DFT results

When VRhAs in Pnma is calculated with r2SCAN, the volume per atom is 15 A^3/atom.

We ran r2SCAN+rVV10 on Sr3P2F in C2/c and found that its volume per atom is 26 A^3/atom.

We ran r2SCAN+rVV10 on NaReO2F4 in P-421m and found that its volume per atom is 14 A^3/atom.

When ScPuF6 in Fm-3m is calculated with r2SCAN, the volume per atom is 20 A^3/atom.

When Ti8Co3Al4 in P-4m2 is calculated with r2SCAN, the volume per atom is 15 A^3/atom.

We ran r2SCAN on K4CaPu3O12 in Im-3m and found that its volume per atom is 15 A^3/atom.

When MgCoRhSi in F-43m is calculated with r2SCAN, the volume per atom is 12 A^3/atom.

When Ti5AuGa2 in I4/mcm is calculated with r2SCAN, the volume per atom is 17 A^3/atom.

When SrZnGa2Sn in Imm2 is calculated with r2SCAN, the volume per atom is 23 A^3/atom.

When Ca2AgTeO6 in P1 is calculated with r2SCAN, the volume per atom is 13 A^3/atom.

When CrMn3P4 in Pm is calculated with r2SCAN, the volume per atom is 14 A^3/atom.

We ran r2SCAN on PdPtAl2 in Fm-3m and found that its volume per atom is 14 A^3/atom.